Formula	Symmetry	System	Theory	Remark	Result
Hf5Te4	I4/m	-	r2SCAN	-	DOS at EF with SOC 0.59 per eV per atom
zinc-blende InP	-	Zn–N defect pair (Zn_{In}–N_{P})	HSE06	at or just beyond a band edge in HSE06	acceptor ionization energy (0/-) -0.08 eV; Ec − ε(0/-) 1.43 eV
β-Ga2O3	C2/m	C on O's site next to S on O's site	HSE06	-	ε(2+/0) − Ev 1.91 eV; Ec − ε(2+/0) 2.27 eV
Sr7GeN6	Pbcn	O on the N site (O_{N}), 8d site (0.17, 0.09, 1.0)	HSE06	-	ε(+/0) − Ev 2.14 eV; donor ionization energy (+/0) 0.01 eV